| Compound | System | Functional | Remark | Result |
|---|---|---|---|---|
| substitutional F_N in the TiN(001)-electrode/a-HfO2/TiN(001)-electrode stack | topmost electrode plane facing the oxide at interface 1, 5 Ti ligands, N_s = 8.6×10¹³ cm⁻² | PBEsol | one site in one model; not checked against measurements | formation energy at the electrode's Fermi level (against F2 molecules and N2 molecules) -1.82 eV |
| Cl substituting for N in a stack of a-HfO2 and a-SiO2 between TiN(001) electrodes, with 1.7 extra O per nm² | in the electrode's outer plane at interface 1 (with the amorphous HfO2), at a site bonded to 5 Ti, 8.6×10¹³ per cm² | PBEsol | one site in one model; not checked against measurements | formation energy at the electrode's Fermi level (against Cl2 molecules and N2 molecules) 1.63 eV |
| Nb incorporated in place of Hf in a stack of (010)-oriented monoclinic HfO2 between (110)-oriented molybdenum electrodes with 5.6 additional O per nm² | distance to the outermost electrode plane 10.5 Å, interface 2, in HfO2 (monoclinic), coordination 7 O, sheet density 9.4×10¹³ cm⁻² | LAK | one site in one model; not checked against measurements | formation energy at the electrode's Fermi level (against bcc Nb and hcp Hf) 3.22 eV |
| Mo-site Hf in the Mo(110)/a-Al2O3/Mo(110) junction enriched in O by 6.2 atoms/nm² | interface 1, first electrode layer from the oxide, 6 molybdenum and 3 oxygen neighbours, N = 8.9×10¹³ cm⁻² | r²SCAN | one site in one model; not checked against measurements | formation energy at the electrode's Fermi level (against hcp Hf and bcc Mo) -2.62 eV |